{"formula": "Ba3Ga2O6", "sg": "I4/mmm, No. 139", "case": "free carriers (electrons)", "xc": "HSE06 + spin-orbit coupling", "Seebeck coefficient at 600 K and a carrier concentration of 1e+18 cm⁻³ [μV K⁻¹]": -496, "Seebeck coefficient at 600 K and a carrier concentration of 1e+19 cm⁻³ [μV K⁻¹]": -301, "Seebeck coefficient at 600 K and a carrier concentration of 1e+20 cm⁻³ [μV K⁻¹]": -127}
{"formula": "Mg3HgTe4", "sg": "P-43m, No. 215", "case": "holes", "xc": "r²SCAN + spin-orbit coupling", "Seebeck coefficient at 600 K and a carrier concentration of 1e+18 cm⁻³ [μV K⁻¹]": 623, "Seebeck coefficient at 600 K and a carrier concentration of 1e+19 cm⁻³ [μV K⁻¹]": 425, "Seebeck coefficient at 600 K and a carrier concentration of 1e+20 cm⁻³ [μV K⁻¹]": 234, "Seebeck coefficient at 600 K and a carrier concentration of 1e+21 cm⁻³ [μV K⁻¹]": 91}